Compound, Symmetry, System, Method, Result
Au2N2C2SO, No. 6, +2% biaxial strain in the (001) plane, rVV10, lowest zone-center optical phonon frequency (negative if imaginary) 47.96 cm^-1
Hf2Zn3Ga, No. 25, -, DFT-PBEsol, lowest zone-center optical phonon frequency (negative if imaginary) 92.62 cm^-1
TaNbN2, Pmma, -, DFT-HSE06, lowest zone-center optical phonon frequency (negative if imaginary) 139.2 cm^-1
LaRuGa5, No. 123, -, DFT-PBEsol, lowest zone-center optical phonon frequency (negative if imaginary) 70.75 cm^-1; ρph(300 K) in the ab plane 20.78 μΩ·cm; phonon-limited electrical resistivity ρc at 300 K 23.58 μΩ·cm; total EPC strength λ 0.432; 300 K electron mean free path 7.199 nm
RbLiH2I4, No. 23, -, DFT-PBEsol, lowest zone-center optical phonon frequency (negative if imaginary) 22.16 cm^-1; ε∞ (isotropic average) 3.634; zero-frequency electronic refractive index (directional average) 1.906
NaScCdH6, No. 174, -, DFT-HSE06, lowest zone-center optical phonon frequency (negative if imaginary) 41.71 cm^-1
MgZr2Sn, P4/mmm, -, optB86b-vdW, lowest zone-center optical phonon frequency (negative if imaginary) 132.5 cm^-1
LiAg3TiSe4, No. 215, -, DFT-r2SCAN, lowest zone-center optical phonon frequency (negative if imaginary) 27.57 cm^-1; ε∞ (isotropic average) 5.969; zero-frequency electronic refractive index (directional average) 2.443; optical anisotropy Δn (ne − no) 0.000
NbCoNiAl, No. 216, at 6 GPa, DFT-PBEsol, lowest zone-center optical phonon frequency (negative if imaginary) 112.5 cm^-1
ZrHf2Ru, No. 99, -, PET-OMAD-S (machine-learned potential), lowest zone-center optical phonon frequency (negative if imaginary) 97.50 cm^-1
TiAuIn2, P4/mmm, -2.4% uniaxial strain along [001], DFT-HSE06, lowest zone-center optical phonon frequency (negative if imaginary) 54.33 cm^-1
Ag2Cu3Ge, R-3m, -, PET-OMat-S (machine-learned potential), lowest zone-center optical phonon frequency (negative if imaginary) 52.22 cm^-1